- H-terminated Si(110) (one H per surface Si atom), etch step (*Si)(*SiH)SiF2 + HF(g) + H2O(g) → (*Si)SiF3 + *SiH2 + H2O(g) (HF breaking the Si-Si chain bond, with H2O as the proton's relay; once the site has reacted with 1 HF), 1.25 nm² surface cell: transition-state theory on RPBE//r2SCAN+rVV10 (remark: r2SCAN+rVV10 missed its lab check on barriers; a lower path may exist) log10 of the rate constant of crossing the barrier in s⁻¹ (from the adsorbed state, 25 °C) -15.8, log10 of the rate constant of crossing the barrier in s⁻¹ (from the adsorbed state, 250 °C) -4.4